First-principles data

Compound	Symmetry	System	Functional	Bader charge of O (ground state) [e]	Change in the Bader charge of O (from the perfect crystal) [e]
monoclinic HfO2	P21/c	Y on Hf's site next to a vacancy of O, charge +1, on the O site with 3 Hf at 2.04 to 2.14 Å, atom: O with 2 Hf at 1.99 to 2.09 Å and 1 Y at 2.24 Å, 2.2 Å from the defect	r²SCAN	-1.32	-0.03